Simulation summary

ωB97M-V//r²SCAN+rVV10 gives the reaction C8H18O3P* + H2 → OctPO3H2 + H* at a full inhibitor layer of octylphosphonic acid (bound by OctPO3H2 + OH* → PC8H18O3* + H2O; 4.1 per nm²) on amorphous SiO2 film surface with an areal OH density of 4.1/nm² (1.45 nm² supercell) (remark: r2SCAN+rVV10 missed its lab check on layers' densities and losses; one patch of a glass that a learned potential made; the reference surface relaxed to a lower form; the slab has a lower form) an Ea from the adsorbed state of 1.82 eV, an apparent activation energy relative to the separated reactants of 1.74 eV, a reaction energy before product desorption, relative to the separated reactants of 1.01 eV, a ΔE_rxn (separated reactants → separated products) of 2.45 eV and a desorption energy of the gaseous by-product of 1.44 eV. r²SCAN+rVV10 predicts that the reaction C3H9Si* → CH3* + C2H6Si* at a full inhibitor layer of (diethylamino)trimethylsilane (bound by SiMe3(NEt2) → C4H10N* + SiC3H9*; 1.3 per nm²) on pristine Mo(110) (1.54 nm² supercell) has a Si–C separation at the saddle point for the bond that breaks of 2.30 Å, a minimum possible magnitude of the transition state's imaginary frequency of 263 1/cm and a ΔZPE‡ of -0.04 eV. r²SCAN+rVV10 gives tetrakis(dimethylamido)hafnium adsorbed on a full inhibitor layer of butyltrihydroxysilane (bound by Si(nBu)(OH)3 + OH* → SiC4H11O3* + H2O; 4.2 per nm²) on amorphous HfO2 film surface with an areal OH density of 6.7/nm² (1.19 nm² supercell) (remark: not checked against measurements; one patch of a glass that a learned potential made; the reference layer relaxed to a lower form) an E_ads of the molecule (negative = bound) of -0.75 eV. optB88-vdW//r²SCAN+rVV10 predicts that HfCl4 adsorbed on a full inhibitor layer of ethanol (bound by EtOH → C2H5O* + ½ H2; 7.8 per nm²), less one molecule per cell, on uncovered cubic TaN(100) in a distorted form (1.54 nm² supercell) (remark: not checked against measurements; its electronic state is in doubt; the adsorbed precursor has a lower state, perhaps behind a barrier; the ideal slab's distortion is peculiar to this cell) has an E_ads of the molecule (negative = bound) of -0.50 eV. transition-state theory on r²SCAN+rVV10 gives the reaction [C4H9S]* + Mo(C6H6)2 → [C4H9S]Mo(C6H6)* + C6H6 at a full inhibitor layer of butanethiol (bound by BuSH → C4H9S* + ½ H2; 6.1 per nm²) on pristine W(110) (supercell area 1.48 nm², p_gas = 10 Pa) (remark: not checked against measurements; a structure isn't fully relaxed; from a constrained structure, not a true saddle; the final products' energy is unknown; with estimated vibrations) a log10 of the net rate per site in s⁻¹ at 150 °C, ignoring competing reactions of -100.8, a log10 of the net rate per site in s⁻¹ at 250 °C, ignoring competing reactions of -81.7 and a log10 of the net rate per site in s⁻¹ at 350 °C, ignoring competing reactions of -68.6. HSE06-D3(BJ)//r²SCAN+rVV10 predicts that the reaction O-H* + AlMe2(OiPr) → O-AlMe2* + iPrOH (AlMe2(OiPr) = isopropoxodimethylaluminium) at a full inhibitor layer of (dimethylamino)trimethylsilane (bound by SiMe3(NMe2) + H* → SiC3H9* + C2H7N; 2.7 per nm²) on amorphous Al2O3 film surface with an areal OH density of 7.2/nm² (1.11 nm² supercell) (remark: not checked against measurements; one patch of a glass that a learned potential made; the slab has a lower form; the top may be a constrained point on the way into the layer) has an apparent activation energy relative to the separated reactants of -0.21 eV and an Ea from the adsorbed state of 1.09 eV. r²SCAN+rVV10 predicts that a full inhibitor layer of butanethiol (bound by BuSH → C4H9S* + H*, opening a bond of the surface) on Si0.5Ge0.5(100) surface with each dimer's Si bearing OH and its Ge bearing H, on alternate sides of the dimer row (in-plane cell area 1.22 nm², areal density of 1.6 molecules/nm²) (remark: one more molecule would fit; this layer may not form) has a widest opening diameter with the most weakly bound molecule removed of 9.0 Å, a van der Waals footprint of the molecules as a fraction of the surface area of 0.54, a largest opening diameter of 5.4 Å and a mean vertical distance from the surface to the molecules' topmost atoms of 4.4 Å. optB88-vdW//r²SCAN+rVV10 gives TiBr4 adsorbed on a full inhibitor layer of aniline (bound by aniline → C6H6N* + ½ H2; 5.4 per nm²), less one molecule per cell, on pristine Cu(111) (1.48 nm² supercell) (remark: not checked against measurements) an E_ads of the molecule (negative = bound) of -0.59 eV. transition-state theory on optB88-vdW//r²SCAN+rVV10 predicts that the reaction Ru(tmm)(CO)3 → Ru(tmm)(CO)2* + CO* (Ru(tmm)(CO)3 = tricarbonyl(trimethylenemethane)ruthenium) at a full inhibitor layer of (dimethylamino)dimethyl(octyl)silane (bound by SiMe2(nOct)(NMe2) → SiC12H28N* + ½ H2; 1.1 per nm²) on clean TiN(100) surface (supercell area 1.78 nm², p_gas = 10 Pa) (remark: not checked against measurements; from a constrained structure, not a true saddle; other bonds change too; the product can fall back, so it assumes a further step that takes 1 s; the top may be a constrained point on the way into the layer; with estimated vibrations) has a log10 of the net rate per site in s⁻¹ at 150 °C, ignoring competing reactions of -6.6, a log10 of the net rate per site in s⁻¹ at 250 °C, ignoring competing reactions of -7.7 and a log10 of the net rate per site in s⁻¹ at 350 °C, ignoring competing reactions of -8.6. transition-state theory on rev-vdW-DF2//r²SCAN+rVV10 predicts that the reaction MoOCl4 → MoOCl3* + Cl* on Ru(0001) at full monolayer H* coverage on fcc sites (supercell area 1.01 nm², p_gas = 10 Pa) (remark: this method missed its lab check on sticking probabilities; another reaction may be faster; the saddle may be that of another motion) has a lg(k_rev/s⁻¹), T = 250 °C of 11.1. r²SCAN+rVV10 gives the reaction Ru(EtCp)* + H2 → RuH(EtCp)* + H* (with that H on an atom that held the fragment) on Cu2O(100) with 5.6 bridging OH per nm² (a model of copper's native oxide), carrying the product of O-H* + Ru(EtCp)(NC4H4) → O-Ru(EtCp)* + pyrrole (1.43 nm² supercell) (remark: the precursor's own reaction is doubtful) a final-state (FS) bond length of the new H–O bond of 0.97 Å and a final-state (FS) bond length of the new Ru–H bond of 1.68 Å. rev-vdW-DF2//r²SCAN+rVV10 predicts that the reaction MoOCl4 → MoOCl3* + Cl* (opening one of the surface's Si-Si bonds) on H–Si(110) (every top-layer Si singly H-terminated) (1.25 nm² supercell) (remark: r2SCAN+rVV10 missed its lab check on barriers; a higher saddle may lie on the way; a spin crossing wasn't calculated; an approximate top, which may be no true saddle; its electronic state is in doubt) has an apparent activation energy relative to the separated reactants of 1.06 eV. r²SCAN+rVV10 gives the reaction N-H* + RuCp2 → N-Ru(C5H5)* + CpH (RuCp2 = bis(cyclopentadienyl)ruthenium) on amorphous Si3N4 with 4.3 F and 4.3 NH per nm² (1.16 nm² cell) (remark: one patch of a glass that a learned potential made; the slab has a lower form) a zero-point correction to the TS energy referenced to the separated reactants of -0.13 eV. transition-state theory on r²SCAN+rVV10 gives the reaction Ru(EtCp)2 → C14H17Ru* + H* (by C-H scission; Ru(EtCp)2 = bis(ethylcyclopentadienyl)ruthenium) at a full inhibitor layer of butanethiol (bound by BuSH + OH* → C4H9S* + H2O; 4.1 per nm²) on amorphous MoO3 with 4.1 OH per nm² (a model of molybdenum's native oxide) (1.46 nm² cell, gas at 10 Pa) (remark: not checked against measurements; a higher saddle may lie on the way; a surface atom is drawn up, over an unknown barrier; from a constrained structure, not a true saddle; its electronic state is in doubt; one patch of a glass that a learned potential made; with estimated vibrations) an Ea(from adsorbed state, 250 °C) in the Arrhenius rate law of 2.18 eV, a log10 of the pre-exponential factor for the reaction from the adsorbed state in s⁻¹ at 250 °C of 13.6, a decadic logarithm of the rate coefficient in s⁻¹ for reaction out of the adsorbed state at 250 °C of -7.4, a lg(k_rev/s⁻¹), T = 250 °C of 6.0 and a log10 of the site-normalised forward rate (s⁻¹) at 250 °C, reverse step neglected of -13.8. r²SCAN+rVV10 predicts that the reaction Ru(EtCp)* + H2 → RuH* + EtCpH on amorphous WO3 with 4.1 OH per nm² (a model of tungsten's native oxide), carrying the product of O-H* + Ru(EtCp)(NC4H4) → O-Ru(EtCp)* + pyrrole (1.46 nm² cell) (remark: one patch of a glass that a learned potential made; the reference surface relaxed to a lower form) has a Bader charge on the reacting Ru atom in the transition state of 0.93 e. transition-state theory on r²SCAN+rVV10 gives the reaction Ru(chd)(CO)2* + H2 → RuH(CO)2(chd·H)* on AlN(0001), with NH2 on three in four of the top Al atoms and NH3 on the rest, carrying the product of Ru(chd)(CO)3 → Ru(chd)(CO)2* + CO (supercell area 1.00 nm², p_gas = 10 Pa) (remark: not checked against measurements; the polar slab has an unscreened field; the product can fall back, so it assumes a further step that takes 1 s; the surface rearranged as it relaxed) a log10 of the net rate per site in s⁻¹ at 150 °C, ignoring competing reactions of -3.2, a log10 of the net rate per site in s⁻¹ at 250 °C, ignoring competing reactions of -4.7, a log10 of the net rate per site in s⁻¹ at 350 °C, ignoring competing reactions of -5.7 and a log10 of the net rate per site in s⁻¹ at 450 °C, ignoring competing reactions of -6.4. transition-state theory on optB88-vdW//r²SCAN+rVV10 gives the reaction C4H7O* → C3H7* + CO* at a full inhibitor layer of butanal (bound by butanal → C4H7O* + ½ H2; 6.1 per nm²) on pristine Co(0001) (1.47 nm² supercell) (remark: r2SCAN+rVV10 missed its lab check on layers' densities and losses; the product can fall back, so it assumes a further step that takes 1 s; the products may lie far above their lowest places; with estimated vibrations) a log10 of the net rate per site in s⁻¹ at 150 °C, ignoring competing reactions of -4.0, a log10 of the net rate per site in s⁻¹ at 250 °C, ignoring competing reactions of -3.3, a log10 of the net rate per site in s⁻¹ at 350 °C, ignoring competing reactions of -2.7 and a log10 of the net rate per site in s⁻¹ at 450 °C, ignoring competing reactions of -2.4. r²SCAN+rVV10 gives the reaction O-H* + MoCl5 → O-MoCl4* + HCl at a full inhibitor layer of butanethiol (bound by BuSH + OH* → C4H9S* + H2O; 3.1 per nm²), less one molecule per cell, on amorphous Ta2O5 film surface with an areal OH density of 4.7/nm² (1.27 nm² supercell) (remark: not checked against measurements; from a constrained structure, not a true saddle; one patch of a glass that a learned potential made; the products lie above the transition state; the slab has a lower form) an apparent activation energy relative to the separated reactants of -1.01 eV and an ETS(inhibited) − ETS(uninhibited), each at its best site of 1.14 eV.